Simulation summary

TiVCoAl, (110) film, about 8 Å thick
functional: DFT (r2SCAN)
workfunction: 4.38 eV

MnRb2Se2 (space group Ibam), substitutional Na on the Rb site (NaRb), 1/12 substitution
functional: DFT (r2SCAN)
remark: not the ground state
calculated maximum bandgap in the neighbourhood of the Fermi energy: 1.841 eV
calculated HOMO-LUMO gap: 1.841 eV

Al3As3In2NSb (space group Cm)
functional: DFT (r2SCAN)
⟨d_NN⟩ for Al: 2.156 Å
⟨d_NN⟩ for In: 2.412 Å

ClCs3F2(10-10) (space group P-3m1), t_film = 11.4 Å
functional: optB88-vdW
electron affinity (EA): 1.68 eV

AgCaGe2 (space group Pnma)
functional: HISS
average DOS within approximately ±0.4 eV of the Fermi level: 0.207 states/eV per atom

Mg2SnSiN4 (space group P2221)
functional: LAK
calculated maximum bandgap in the neighbourhood of the Fermi energy: 2.887 eV
calculated HOMO-LUMO gap: 2.887 eV

C2N4SrZn (space group P21/m), neutral Sr-site vacancy (VSr), 32-atom cell, chemical potentials of the pure elements
functional: MACE-MPA-0 (machine-learned potential)
formation energy: 6.12 eV

Mo2S2SeTe, substitutional P on the Se site (PSe) in a sheet, 1/6 substitution
functional: HISS
remark: doubtful
electron affinity (EA): 4.78 eV

rutile ruthenium dioxide(110), t_film = 12.6 Å
functional: DFT-PBEsol
average DOS within approximately ±0.2 eV of the Fermi level: 0.655 states/eV per atom

Cl2Sc2SeTe (space group C2/c)
functional: rev-vdW-DF2
V/N: 26.5 Å³/atom

ScSnZn (space group Pnma), neutral Sn-site vacancy (VSn), 24-atom cell, chemical potentials of the pure elements
functional: DFT (r2SCAN)
formation energy: 1.29 eV

CoPt (space group P4/nmm), (001) surface, 7.2 Å film
functional: DFT-PBEsol
remark: doubtful
net spin moment: 1.05 μB per atom

NiTi (space group P21/m)
functional: DFT (LDA)
average DOS within approximately ±0.2 eV of the Fermi level: 0.760 states/eV per atom
⟨v_F⟩: 1.977 10⁵ m/s

BGaNP (space group C2/m), freestanding sheet, 1 layer thick
functional: SevenNet-l3i5+D3(BJ) (machine-learned potential)
cleaving energy: 0.71 J m⁻²

Al2CoY(001) (space group Cmcm), t_film = 7.0 Å
functional: WC
calculated band gap: 0.00 eV

Ti3Co2Al3 (space group P-62m)
functional: EAM (force field)
remark: doubtful: it relaxed to a cell whose proportions differ from the given one's by over 8%
shear modulus (VRH average): 28.40 GPa
Hill-averaged Young's modulus: 76.62 GPa
elastic tensor component C11: 108.4 GPa
elastic tensor component C12: 68.93 GPa
elastic tensor component C13: 68.28 GPa
elastic tensor component C33: 138.8 GPa

Fe2MnPt8(001) (space group C2/m), t_film = 11.8 Å
functional: hybrid DFT (HSE06)
average DOS within approximately ±0.2 eV of the Fermi level: 0.459 states/eV per atom
spin polarisation of the electronic states near the Fermi level: -36.88 %
maximum spin magnetic moment on a single atom: 4.316 Bohr magnetons

O5RbSr2Ta(010) (space group Immm), t_film = 12.5 Å
functional: hybrid DFT (HSE06)
electron affinity (EA): 2.65 eV

BrHIY (space group P-3m1), freestanding sheet, 2-layer
functional: r2SCAN+rVV10
hole conductivity effective mass (directional harmonic mean): 1.039 m0

B2MnO6Sn (space group R-3), substitutional Ni on the B site (NiB), 1/8 substitution
functional: DFT (r2SCAN)
total magnetization of the cell: 21 Bohr magnetons
maximum spin magnetic moment on a single atom: 4.437 Bohr magnetons

AlCu4Ta (space group F-43m)
functional: PET-OMat-S (machine-learned potential)
shear modulus (VRH average): 39.13 GPa
Hill-averaged Young's modulus: 108.5 GPa
elastic tensor component C11: 183.4 GPa
elastic tensor component C12: 146.0 GPa
elastic tensor component C44: 63.89 GPa
highest Gamma-point phonon wavenumber of the calculated cell: 364.9 cm-1

In8P3As4Sb (space group R3m), neutral In vacancy (site 8 of 8), 48-atom cell
functional: DFT-PBEsol
remark: doubtful: this method may have relaxed the cell to another structure than the given one
total magnetization of the cell: 0.968 Bohr magnetons
maximum spin magnetic moment on a single atom: 0.110 Bohr magnetons

alumina(001) (space group C2/c), t_film = 11.6 Å
functional: DFT-PBEsol
specific surface energy: 1.50 J m⁻²
experiment: Al2O3 (phase not stated): mean surface energy = 0.905 J/m² (polycrystal)

BiCuF2S (space group Cmcm)
functional: PET-OMAD-S (machine-learned potential)
V/N: 17.4 Å³/atom